Nb<sub>2</sub>Te<sub>5</sub> [No. 164] was studied in r²SCAN+rVV10, where its ρ equals 6.77 g/cm^3, its decomposition energy ΔE<sub>d</sub> (compound minus competing phases) equals 140 meV atom⁻¹, its cohesive energy of the solid equals 4.07 eV atom⁻¹ and its density of states at the Fermi energy equals 0.80 per eV per atom.

Within r²SCAN, Zr<sub>6</sub>RuO [No. 2] is found to have a ρ of 7.19 g/cm^3, a decomposition energy ΔE<sub>d</sub> (compound minus competing phases) of 56 meV atom⁻¹, a cohesive energy of the solid of 6.30 eV atom⁻¹ and a density of states at the Fermi energy of 0.47 per eV per atom.

Ta<sub>2</sub>Ir<sub>5</sub>Si [No. 189] was studied in r²SCAN, where its ρ equals 18.77 g/cm^3, its decomposition energy ΔE<sub>d</sub> (compound minus competing phases) equals 63 meV atom⁻¹, its cohesive energy of the solid equals 7.74 eV atom⁻¹ and its density of states at the Fermi energy equals 0.35 per eV per atom.

Within r²SCAN, MgNiO<sub>3</sub> [No. 148] is found to have a ρ of 4.69 g/cm^3 and a cohesive energy of the solid of 4.72 eV atom⁻¹.